Calculated properties

[GGA-PBEsol] a single Ag adatom on Nb(110) (remark: the same calculation in r2SCAN+rVV10 missed its lab check on metal adatoms): energy change on adsorbing an isolated atom on the surface (negative if bound) = -3.112 eV
[GGA-PBEsol] a single Ti adatom on monolayer h-BN under 3% of biaxial tension (remark: the same calculation in r2SCAN+rVV10 missed its lab check on metal adatoms; a closer site of lower spin may have been missed): energy change on adsorbing an isolated atom on the surface (negative if bound) = -1.308 eV
[GGA-PBEsol] Os/MgO(100) (single adatom, bare surface) (remark: the same calculation in r2SCAN+rVV10 missed its lab check on metal adatoms; functionals disagree on its spin): energy change on adsorbing an isolated atom on the surface (negative if bound) = -2.005 eV
[RPBE] one adsorbed Ag atom on a (110)-oriented W substrate compressed by 3% along both in-plane directions (remark: the same calculation in r2SCAN+rVV10 missed its lab check on metal adatoms): energy change on adsorbing an isolated atom on the surface (negative if bound) = -2.287 eV
[GGA-PBEsol] single W adatom on graphene under 3% of biaxial tension (remark: the same calculation in r2SCAN+rVV10 missed its lab check on metal adatoms; functionals disagree on its spin): energy change on adsorbing an isolated atom on the surface (negative if bound) = -1.525 eV
[r2SCAN+rVV10] single W adatom on the Cu(111) surface whose outermost layer is one-quarter Ni (remark: this method missed its lab check on metal adatoms; the added element's arrangement is assumed): energy change on adsorbing an isolated atom on the surface (negative if bound) = -3.823 eV
[r2SCAN+rVV10] Pt/TiC(100) (single adatom, bare surface) (remark: this method missed its lab check on metal adatoms): energy change on adsorbing an isolated atom on the surface (negative if bound) = -4.847 eV
[GGA-PBEsol] a single H adatom on bare InP(110) (remark: not checked against measurements): energy change on adsorbing an isolated atom on the surface (negative if bound) = -2.050 eV
[RPBE] single Y adatom, θ-TaN(0001) with full NH coverage in place of the next N (remark: the same calculation in r2SCAN+rVV10 missed its lab check on metal adatoms; it has partly or wholly broken a bond of the surface; an idealized termination): energy change on adsorbing an isolated atom on the surface (negative if bound) = -4.903 eV
[rev-vdW-DF2] a single Co adatom on monolayer 1T-PtS2 (remark: the same calculation in r2SCAN+rVV10 missed its lab check on metal adatoms): energy change on adsorbing an isolated atom on the surface (negative if bound) = -2.764 eV
[HSE06+D3(BJ)//r2SCAN+rVV10] one Mn atom adsorbed on Si(111) with each topmost Si atom capped by a single F (remark: the same calculation in r2SCAN+rVV10 missed its lab check on metal adatoms; the program warned about an electronic state; functionals disagree on its spin; an idealized termination): energy change on adsorbing an isolated atom on the surface (negative if bound) = -0.795 eV
[GGA-PBEsol] one adsorbed Ir atom on an Pd(111) substrate (remark: the same calculation in r2SCAN+rVV10 missed its lab check on metal adatoms): energy change on adsorbing an isolated atom on the surface (negative if bound) = -5.146 eV
[GGA-PBEsol] single Pt adatom on monolayer WS2 under 3% of biaxial tension (remark: the same calculation in r2SCAN+rVV10 missed its lab check on metal adatoms): energy change on adsorbing an isolated atom on the surface (negative if bound) = -3.541 eV
[r2SCAN+rVV10] a single In adatom on Ag(100) (remark: this method missed its lab check on metal adatoms): energy change on adsorbing an isolated atom on the surface (negative if bound) = -2.773 eV